DFT results

Compound & Space group & Method & Net magnetic moment [μB per atom] \\
\hline
Pd$_{3}$Ga & Pm$\bar{3}$m, cubic & DFT (LDA) & 0.0 \\
monoclinic WO3 & P21/c & DFT-r2SCAN & 0.0 \\
Na3AgSn2O6 & C2/m & DFT-r2SCAN & 0.0 \\
TiP$_{2}$ & C2/m, monoclinic & DFT-r2SCAN & 0.0 \\
TlAuHfTe$_{3}$ & P2$_{1}$/m, monoclinic & DFT-r2SCAN & 0.0 \\
ZrMoP$_{2}$ & Imm2, orthorhombic & DFT-r2SCAN & 0.0 \\
Th$_{3}$Si$_{4}$H$_{2}$ & P$\bar{6}$2m, hexagonal & DFT-r2SCAN & 0.0 \\
ZrAlSi & Cmcm, orthorhombic & DFT-r2SCAN & 0.0 \\
PbCeThO$_{6}$ & Imm2, orthorhombic & r2SCAN+rVV10 & 0.0 \\
AgO & C2 & DFT-r2SCAN & 0.0 \\
Hg$_{3}$O$_{2}$(NO$_{3}$)$_{2}$ & R$\bar{3}$m, rhombohedral & r2SCAN+rVV10 & 0.0 \\
Ru$_{2}$Ir$_{7}$C & P3m1, trigonal & DFT-r2SCAN & 0.0 \\
RbLiBr$_{2}$ & Cmcm, orthorhombic & DFT-r2SCAN & 0.0 \\
SnSO$_{4}$ & C2/c, monoclinic & r2SCAN+rVV10 & 0.0 \\
LiSr$_{2}$CuN$_{2}$ & C2/m, monoclinic & r2SCAN+rVV10 & 0.0 \\
CaPt4Si4 & I4/m & DFT-PBE & 0.0 \\
MnAs$_{2}$ & Pnnm, orthorhombic & DFT-r2SCAN & 0.0 \\
RbLiS & P4/nmm, tetragonal & r2SCAN+rVV10 & 0.0 \\
Ca$_{6}$Ge$_{2}$Se$_{3}$S$_{5}$ & R3m, rhombohedral & DFT-HSE06 & 0.0 \\
GaHf2GeTe2 & P-4m2 & DFT-r2SCAN & 0.0 \\
MgBeAs & P4/nmm, tetragonal & DFT-r2SCAN & 0.0 \\
Sr2PtGaGe2 & Fmmm & r2SCAN+rVV10 & 0.0 \\
SrMg2Au & Cmcm & DFT-r2SCAN & 0.0 \\
RbAuF4 & I4/mcm & DFT-r2SCAN & 0.0 \\
KNaV$_{2}$O$_{6}$ & R$\bar{3}$, rhombohedral & DFT-r2SCAN & 0.0 \\
CsHBr$_{2}$ & P4/mmm, tetragonal & DFT-r2SCAN & 0.0 \\
SrCu2Ga & R-3m & DFT-r2SCAN & 0.0 \\
fergusonite LaNbO$_{4}$ & C2/c, monoclinic & DFT-r2SCAN & 0.0 \\
BaHgSnS$_{4}$ & Ama2, orthorhombic & r2SCAN+rVV10 & 0.0 \\
Tl$_{2}$BiSbS$_{4}$ & Cm, monoclinic & DFT-r2SCAN & 0.0 \\
ThS & Fm-3m & r2SCAN+rVV10 & 0.0 \\
Ca2GeAsCl5 & P3m1, No. 156 & r2SCAN+rVV10 & 0.0 \\